Calculated properties

We ran DD-PBE0 on HSE06 geometries on a pair made of a hafnium atom occupying a zirconium lattice site and a chlorine atom occupying an oxygen lattice site (HfZr–ClO) in baddeleyite (zirconium(IV) oxide) (charge 0, spin 1/2, on the O site with 3 Zr at a mean 2.09 Å, about C1 symmetry, nucleus: Zr with 7 O at 2.06 to 2.29 Å, 3.12 Å from the atom with the most spin) (remark: hardly checked against measurements for such a metal; much of the isotropic part may be the PAW potential's error; the isotropic part is numerically unsure by about 3 MHz; the orbital term is left out, and may be large; the isotropic part lacks core polarization) and found that its ⁹¹Zr Fermi contact term A_iso is 34.2 MHz.